Simulation summary

According to ωB97M-V//ωB97X-D3(BJ), dissociative electron capture by gaseous SeH(CF$_3$) to give Se(CF$_3$)⁻ and atomic hydrogen (remark: not checked against measurements) has a thermodynamic threshold (T = 0 K) of 0.35 eV.
At the CCSD(T)//ωB97X-D3(BJ) level, the gas-phase dissociative ionization e⁻ + Si(iPr)F3 → SiF3 + iPr⁺ + 2 e⁻ (remark: not checked against measurements) shows a thermodynamic threshold (T = 0 K) of 11.46 eV.
At the ωB97M-V//ωB97X-D3(BJ) level, the formation of the C$_2$H$_4$⁺/SiH$_2$⁻ ion pair in electron collisions with free SiH$_2$(C$_2$H$_4$) molecules (remark: not checked against measurements) shows a thermodynamic threshold (T = 0 K) of 11.14 eV.
At the r²SCAN-D4//ωB97X-D3(BJ) level, the gas-phase dissociative electron attachment e⁻ + HNsBu2 → CH3CHNHCH(CH3)CH2CH3 + C2H5⁻ (parent molecule: di-sec-butylamine) (remark: not checked against measurements) shows a thermodynamic threshold (T = 0 K) of 3.35 eV.
According to r²SCAN-D4//ωB97X-D3(BJ), the gas-phase ion-pair formation e⁻ + Ta(NtBu)F → TaF⁻ + NtBu⁺ (rearranged) + e⁻ (remark: not checked against measurements) has a thermodynamic threshold (T = 0 K) of 11.20 eV.
At the PBE0-D3(BJ)//ωB97X-D3(BJ) level, the breakup of a free Ga(O$_2$CH) molecule into atomic gallium and O$_2$CH⁻ on electron capture (remark: not checked against measurements) shows a thermodynamic threshold (T = 0 K) of 1.28 eV.
At the r²SCAN-D4//ωB97X-D3(BJ) level, the gas-phase dissociative ionization e⁻ + GaMe(SMe) → GaMe + SMe⁺ + 2 e⁻ (remark: not checked against measurements) shows a thermodynamic threshold (T = 0 K) of 11.07 eV.
At the r²SCAN-D4//ωB97X-D3(BJ) level, the reaction BHF$_2$(g) + e⁻ → BF$_2$(g) + H⁻(g) (remark: not checked against measurements) shows a thermodynamic threshold (T = 0 K) of 3.71 eV.